r²SCAN gives IrFeMg (P4/nmm) (remark: the magnetic order is undecided) a largest atomic magnetic moment of 3.13 μ_B, a magnetization of 0.89 T, a magnitude of the spin polarisation of the Fermi-level density of states of 4 % and an energy of the lowest non-ferromagnetic order relative to the ferromagnetic state of 4 meV per magnetic atom.
r²SCAN gives a neutral O monovacancy in TaRuO5 (Cc) (μ_O at the O-rich limit) a formation energy E_f of 2.46 eV.
HSE gives Ga2Cu2GeSiS8 (C2) a theoretical E_g (direct) of 2.25 eV, a theoretical band gap including spin-orbit coupling of 2.24 eV, a crystallographic density D_x of 3.68 g/cm^3 and a signed distance to the hull of all other phases (positive above) of 42 meV/atom.
r²SCAN predicts that ReLaBa2O6 (P-1) has a bulk elastic modulus of 131 GPa.
the study of a defect (r²SCAN, against HSE06's band edges) gives Sb on S's site in CaZnS2 (P63mc) a mid-gap defect formation energy in the most favourable chemical-potential limit of 0.99 eV.
r²SCAN predicts that Zn3BO3F3 (P63/m) has a net magnetic moment μ of 0.00 μB per atom.
r²SCAN predicts that V8Ag7GdF48 (C2/m) (remark: the magnetic order is undecided) has a net magnetic moment μ of 0.14 μB per atom.
r²SCAN predicts that a SnKP(10-12) slab (P63mc) (remark: may be polar) has a surface energy σ of 0.54 J/m^2.
r²SCAN predicts that interstitial He in α-TiO (C2/m) has a binding energy of a single interstitial He atom of -1.00 eV, a change in cell volume induced by one extra helium atom of 2.4 Å³ and a change in total magnetization of the cell upon insertion of one He atom of 0.02 μ_B.
the study of adsorption in the RPA (on RPBE's orbitals and r²SCAN+rVV10's structures) predicts that a NbCrCoNiO6(0001) slab (R-3) (sites: 1) has a CO adsorption energy E_ads calculated within the random-phase approximation (RPA) of -0.99 eV.
r²SCAN predicts that GaZn2CuTe4 (Pmn21) has a crystallographic density D_x of 5.75 g/cm^3, a signed distance to the hull of all other phases (positive above) of 12 meV/atom and a cohesive energy per atom of 2.79 eV atom⁻¹.
r²SCAN predicts that KPt4Si4 (I422) has a volume per atom of 18.1 Å^3/atom.
r²SCAN+rVV10 gives orthorhombic strontium digermanide a shear elastic modulus of 24 GPa and an E of 60 GPa.
r²SCAN predicts that a MgLaGe(103) slab (P4/nmm) has a work function of 2.73 eV.
r²SCAN gives In31GdO48 (P1) a theoretical band gap of 0.70 eV.
r²SCAN+rVV10 gives RhNaP2O7 (P21/c) an E_form of -2.09 eV atom⁻¹.
r²SCAN+rVV10 predicts that a Bi2Mg3O10H4(001) slab (Cm) has a surface energy σ of 0.45 J/m^2.
r²SCAN predicts that Ni3Ge2Si (P21/c) has a shear elastic modulus of 76 GPa and an E of 198 GPa.
r²SCAN gives Ti6ZrScN8 (Fm-3m) a net magnetic moment μ of 0.00 μB per atom.
r²SCAN gives a Ca7LiTe8F48(100) slab (I4mm) a surface energy σ of 0.20 J/m^2.
derived from HSE06, and from a hydrogen-like model (on r²SCAN+rVV10's band mass), and from the study of a defect (r²SCAN+rVV10, against HSE06's band edges) gives a substitutional O impurity at the N site in SnInZnN3 (Cc) a formation energy of the donor in its ionized state for E_F at the bottom of the conduction band of -0.12 eV.
r²SCAN predicts that a TiSi39C40(010) slab (Pm) has a molecular CH4 adsorption energy (DFT, r2SCAN) of -0.10 eV.
a search for surface states (r²SCAN) predicts that Mg3PN (Pnma) (face: (1 2 1)) has a theoretical total extent of surface states into the band gap of 0.44 eV, a theoretical extent of occupied surface states into the band gap of 0.00 eV and a theoretical energy depth to which empty surface states extend into the bandgap of 0.44 eV.
r²SCAN predicts that an Al4IrSr(102) slab (Pmma) has a work function of 3.37 eV.